Simulation summary

compound	space group	case	theory	remark	change in relaxed work of separation per Co atom (bulk-to-surface segregation energy, negative if embrittling) [eV]	relaxed (W_sep − W_sep,pure)/W_sep,pure [%]
cubic elemental rhodium (Rh)	Fm-3m, cubic	cleavage along a (111) plane doped with Co at Rh sites, Co areal density 4.0 nm⁻², i.e. 1 per 4 in-plane primitive cells, uncharged cell, interlayer spacing 2.19 Å at the cut	PBEsol on rescaled r2SCAN geometries	the same calculation in r2SCAN missed its lab check	0.00	0.0